Relaxed structures from a DFT study of a 3-layer stack of α-In2Se3-type In2S3 (fourfold side up) in AcBbA BaCcB CbAaC stacking; sites lettered from the bottom, anions in capitals

They can include metastable forms, forms that only their symmetry keeps from distorting, and reference structures, such as a clean host or a free molecule. Many lattices were held, and may come from another functional.

A free-standing sheet (6 In and 9 S atoms), relaxed in r2SCAN+rVV10:
15
Lattice="3.3495 -1.9338 0 3.3495 1.9338 0 0 0 40" pbc="T T F"
S 0 0 7.451
In 4.466 0 8.666
S 2.233 0 10.284
In 2.233 0 12.678
S 0 0 13.804
S 2.233 0 16.821
In 0 0 18.034
S 4.466 0 19.645
In 4.466 0 22.038
S 2.233 0 23.165
S 4.466 0 26.183
In 2.233 0 27.396
S 0 0 29.01
In 0 0 31.403
S 4.466 0 32.542

A free-standing sheet (6 In and 9 S atoms), relaxed in rev-vdW-DF2:
15
Lattice="3.3693 -1.9453 0 3.3693 1.9453 0 0 0 40" pbc="T T F"
S 0 0 7.418
In 4.492 0 8.652
S 2.246 0 10.268
In 2.246 0 12.686
S 0 0 13.832
S 2.246 0 16.791
In 0 0 18.027
S 4.492 0 19.632
In 4.492 0 22.049
S 2.246 0 23.196
S 4.492 0 26.155
In 2.246 0 27.39
S 0 0 28.999
In 0 0 31.415
S 4.492 0 32.572

A free-standing sheet (6 In and 9 S atoms), relaxed in optB86b-vdW:
15
Lattice="3.3621 -1.9411 0 3.3621 1.9411 0 0 0 40" pbc="T T F"
S 0 0 7.418
In 4.483 0 8.655
S 2.241 0 10.27
In 2.241 0 12.685
S 0 0 13.835
S 2.241 0 16.789
In 0 0 18.027
S 4.483 0 19.632
In 4.483 0 22.047
S 2.241 0 23.197
S 4.483 0 26.153
In 2.241 0 27.389
S 0 0 28.998
In 0 0 31.413
S 4.483 0 32.573

A free-standing sheet (6 In and 9 S atoms), relaxed in LDA:
15
Lattice="3.3121 -1.9122 0 3.3121 1.9122 0 0 0 40" pbc="T T F"
S 0 0 7.69
In 4.416 0 8.911
S 2.208 0 10.49
In 2.208 0 12.875
S 0 0 14.006
S 2.208 0 16.837
In 0 0 18.062
S 4.416 0 19.63
In 4.416 0 22.015
S 2.208 0 23.147
S 4.416 0 25.98
In 2.208 0 27.203
S 0 0 28.775
In 0 0 31.159
S 4.416 0 32.299
